Simulation summary

We ran DFT (r2SCAN) on KTl(SeH)2 (space group I4/m) and found that its calculated band gap is 2.1 eV.
We ran hybrid DFT (HSE06) on Pd(O2)Cl2 (space group P-1) and found that its largest unsigned sphere-projected magnetic moment among oxygen sites is 0.57 μB.
We ran DFT (r2SCAN) on La3Zr2TaN6 (space group C2/m) and found that its formation energy per atom is -1.6 eV per atom.
We ran DFT (r2SCAN) on Y4Ga2C (space group I4/mmm) and found that its absorptive part of the interband relative permittivity at 3 eV is 15 and its absorptive part of the interband relative permittivity at 5 eV is 6.5.